Simulation summary

Experiment gives Fe3Pt (ordered fcc, Pm-3m) an ordered moment of 2.7 μB (for Fe). At the BEEF-vdW level, L12 Fe3Pt (space group Pm-3m) (uud state) shows a DOS within ~0.2 eV of EF of 1.731 states/eV per atom, a mean magnitude of the group velocity on the Fermi surface of 1.713 10⁵ m/s, a degree of spin polarisation around EF of 26.13 %, a maximum spin magnetic moment on a single atom of 2.516 μB and an energy referenced to the calculation started from parallel spins of 182.0 meV per Fe atom.
At the DFT (r2SCAN) level, Ag4Au5Zn (space group P2/m) (-0.5% [100] uniaxial strain) shows a DOS within ~0.2 eV of EF of 0.264 states/eV per atom.
According to hybrid DFT (HSE06), SnGeCSi5 (space group P222) has a DOS within ~0.2 eV of EF of 0.046 states/eV per atom.
At the DFT (r2SCAN) level, Ba4Ni (space group Fdd2) ((001)-plane biaxial strain: +2%, cell clamped out of plane) shows a DOS within ~0.2 eV of EF of 0.828 states/eV per atom, a ΔE vs. the undeformed cell of 2.559 meV per atom and an average of the two in-plane principal stresses (tension taken as positive) of 0.472 GPa.
At the TASK level, Ga4N2PAs (space group Cm) shows a DOS within ~0.2 eV of EF of 0.065 states/eV per atom.
According to HSEsol, Y3Pd2In3 (space group P-62m) ((0001)-plane biaxial strain: -2.4%, cell clamped out of plane) has a DOS within ~0.2 eV of EF of 0.474 states/eV per atom, a ΔE vs. the undeformed cell of 17.38 meV per atom and an average of the two in-plane principal stresses (tension taken as positive) of -5.559 GPa.
At the DFT (r2SCAN) level, Hf2IrSi2 (space group C2/m) (under 6 GPa) shows a DOS within ~0.2 eV of EF of 0.414 states/eV per atom.
According to DFT-PBEsol, Co4Ni3Ga (space group I4/mmm) (-0.5% equibiaxial strain in (001)) has a DOS within ~0.2 eV of EF of 1.160 states/eV per atom, a degree of spin polarisation around EF of -65.03 %, a maximum spin magnetic moment on a single atom of 1.464 μB, a ΔE vs. the undeformed cell of 0.454 meV per atom and an average of the two in-plane principal stresses (tension taken as positive) of -1.463 GPa.
According to MS-B86bl, Hf3Cr2C2N3 (space group R3m) has a DOS within ~0.2 eV of EF of 0.230 states/eV per atom, a degree of spin polarisation around EF of -10.11 % and a maximum spin magnetic moment on a single atom of 2.164 μB.
According to DFT (LDA), PuZn2 (space group Fd-3m) has a DOS within ~0.2 eV of EF of 1.768 states/eV per atom, a degree of spin polarisation around EF of 76.07 % and a maximum spin magnetic moment on a single atom of 4.882 μB.
According to AM05, Nb2Ti3V4 (space group P-3m1) (+1% equibiaxial strain in (0001)) has a DOS within ~0.2 eV of EF of 1.198 states/eV per atom.
According to DFT (r2SCAN), ScCuAl4Ge2 (space group R-3m) (under +2.4% shear between [0001] and [11-20]) has a DOS within ~0.2 eV of EF of 0.179 states/eV per atom, a ΔE vs. the undeformed cell of 2.056 meV per atom and a shear stress of 1.534 GPa.
According to DFT (LDA), carbon ditelluride (space group Cmce) (remark: doubtful: it relaxed to a cell whose proportions differ from the given one's by over 8%) has a DOS within ~0.2 eV of EF of 0.125 states/eV per atom.
At the OFR2 level, Hf2TlC (space group P63/mmc) shows a DOS within ~0.2 eV of EF of 0.248 states/eV per atom.
At the SG4 level, tungsten hemiboride (space group I4/mcm) (under +5.4% shear between [001] and [100]) shows a DOS within ~0.2 eV of EF of 0.545 states/eV per atom.
At the OFR2 level, Ti4NbC3N2 (space group R-3m) shows a DOS within ~0.2 eV of EF of 0.300 states/eV per atom.